compound  symmetry  case  theory  theoretical band gap [eV]
LiTl2Bi3Se6  C2/m  +1.5% biaxial strain in the (010) plane  RPBE  0.54